Simulation summary

compound	symmetry	system	method	remark	defect formation energy [eV]
TaRh2Ni	P4/mmm	neutral nickel monovacancy, 32-atom supercell, elemental reference states	HSE	doubtful: it includes the strain energy of another functional's geometry	2.3